Computed values

compound & space group & method & offset of the lowest direct bandgap above the fundamental bandgap in one-shot GW before excitonic corrections [eV] \\
\hline
wolframite-type magnesium tungstate & P2/c, No. 13 & G0W0 from r2SCAN & 0.04 \\